DFT results

compound, space group, system, functional, remark, formation enthalpy [eV atom⁻¹], expt.
NbSTe, "R3m, no. 160", "sheet, 1L", PET-OMat-S (machine-learned potential), doubtful: it includes the strain energy of another functional's geometry, -0.73, -
YLuAl₂O₆, "R32, no. 155", -, MACE-MPA-0 (machine-learned potential), -, -3.45, -
LaScTe, P4/nmm, -, PBE, -, -0.96, -
HfPdSi, "Pnma, no. 62", -, revPBE, doubtful: it includes the strain energy of another functional's geometry, -0.91, -
NiPdGe, "P6̄2m, no. 189", -, PBEsol, -, -0.37, -
Al₅InSb₆, "P31m, no. 157", -, MACE-MPA-0 (machine-learned potential), -, -0.16, -
Ga₄Te₂SeS, "Cm, no. 8", -, PET-OMat-S+D3(BJ) (machine-learned potential), -, -0.45, -
GaAl₄P₃Sb₂, "R3m, no. 160", -, PBE, doubtful: it includes the strain energy of another functional's geometry, -0.36, -
LaIn3, Pm-3m, -, PBE, -, -0.49, "formation enthalpy = -209 kJ/mol (AuCu3 type, 298 K, calorimetry)"
Cu₂AgTaS₂Te₂, "P2, no. 3", -, LDA, -, -0.42, -
SnGe₃, "R3m, no. 160", -, PBEsol, -, 0.04, -
Mo3Co2Si3, Cmcm, -, r2SCAN, -, -0.34, -